Compound  Case  Method  Remark  Result
isolated neutral Cl–Ag atom pair  lowest-lying state found, classical elastic scattering, repulsive part of the interaction, Cl initially at rest, vs. Ag lab kinetic energy  scalar-relativistic r2SCAN  not checked against measurements  Sn(E = 404 eV) 576 eV Å²; Sn(E = 1213 eV) 1080 eV Å²; Sn(E = 4043 eV) 1940 eV Å²; Sn(E = 12128 eV) 2830 eV Å²
isolated neutral N–Rb atom pair  lowest-lying state found, classical elastic scattering, repulsive part of the interaction, N initially at rest, vs. Rb lab kinetic energy  scalar-relativistic r2SCAN  not checked against measurements  Sn(E = 710 eV) 442 eV Å²; Sn(E = 2131 eV) 784 eV Å²; Sn(E = 7102 eV) 1210 eV Å²; Sn(E = 21305 eV) 1580 eV Å²
an isolated pair of neutral Al and Ni atoms  lowest electronic state found, classical scattering by the repulsive part of the potential, Ni striking Al at rest, by laboratory energy  scalar-relativistic r2SCAN  not checked against measurements  Sn(E = 318 eV) 383 eV Å²; Sn(E = 953 eV) 697 eV Å²; Sn(E = 3175 eV) 1130 eV Å²; Sn(E = 9526 eV) 1560 eV Å²
isolated neutral O–Cu atom pair  lowest-lying state found, classical elastic scattering, repulsive part of the interaction, O initially at rest, vs. Cu lab kinetic energy  scalar-relativistic r2SCAN  not checked against measurements  Sn(E = 497 eV) 340 eV Å²; Sn(E = 1492 eV) 586 eV Å²; Sn(E = 4972 eV) 966 eV Å²; Sn(E = 14916 eV) 1300 eV Å²
isolated neutral P–Ti atom pair  lowest-lying state found, classical elastic scattering, repulsive part of the interaction, P initially at rest, vs. Ti lab kinetic energy  scalar-relativistic r2SCAN  not checked against measurements  Sn(E = 255 eV) 384 eV Å²; Sn(E = 764 eV) 685 eV Å²; Sn(E = 2545 eV) 1030 eV Å²; Sn(E = 7636 eV) 1370 eV Å²
isolated neutral As–Rh atom pair  lowest-lying state found, classical elastic scattering, repulsive part of the interaction, As initially at rest, vs. Rh lab kinetic energy  scalar-relativistic r2SCAN  not checked against measurements  Sn(E = 237 eV) 505 eV Å²; Sn(E = 712 eV) 988 eV Å²; Sn(E = 2374 eV) 1790 eV Å²; Sn(E = 7121 eV) 2860 eV Å²
isolated neutral Ni–Sr atom pair  lowest-lying state found, classical elastic scattering, repulsive part of the interaction, Ni initially at rest, vs. Sr lab kinetic energy  scalar-relativistic r2SCAN  not checked against measurements  Sn(E = 249 eV) 440 eV Å²; Sn(E = 748 eV) 847 eV Å²; Sn(E = 2493 eV) 1620 eV Å²; Sn(E = 7479 eV) 2530 eV Å²
isolated neutral Ge–Sb atom pair  lowest-lying state found, classical elastic scattering, repulsive part of the interaction, Ge initially at rest, vs. Sb lab kinetic energy  scalar-relativistic r2SCAN  not checked against measurements  Sn(E = 268 eV) 575 eV Å²; Sn(E = 803 eV) 1110 eV Å²; Sn(E = 2676 eV) 2080 eV Å²; Sn(E = 8029 eV) 3260 eV Å²
isolated neutral Zn–Xe atom pair  lowest-lying state found, classical elastic scattering, repulsive part of the interaction, Zn initially at rest, vs. Xe lab kinetic energy  scalar-relativistic r2SCAN  not checked against measurements  Sn(E = 301 eV) 620 eV Å²; Sn(E = 902 eV) 1160 eV Å²; Sn(E = 3008 eV) 2180 eV Å²; Sn(E = 9024 eV) 3430 eV Å²
an isolated pair of neutral Li and Au atoms  lowest electronic state found, classical scattering by the repulsive part of the potential, Li striking Au at rest, by laboratory energy  scalar-relativistic r2SCAN  not checked against measurements  Sn(E = 104 eV) 15.0 eV Å²; Sn(E = 311 eV) 24.4 eV Å²; Sn(E = 1035 eV) 36.9 eV Å²; Sn(E = 3106 eV) 47.0 eV Å²
an isolated pair of neutral Mo and Rh atoms  lowest electronic state found, classical scattering by the repulsive part of the potential, Mo striking Rh at rest, by laboratory energy  scalar-relativistic r2SCAN  not checked against measurements  Sn(E = 193 eV) 430 eV Å²; Sn(E = 580 eV) 869 eV Å²; Sn(E = 1932 eV) 1710 eV Å²; Sn(E = 5797 eV) 2770 eV Å²
isolated neutral Sc–Fe atom pair  lowest-lying state found, classical elastic scattering, repulsive part of the interaction, Fe initially at rest, vs. Sc lab kinetic energy  scalar-relativistic r2SCAN  not checked against measurements  Sn(E = 181 eV) 252 eV Å²; Sn(E = 542 eV) 475 eV Å²; Sn(E = 1805 eV) 878 eV Å²; Sn(E = 5415 eV) 1300 eV Å²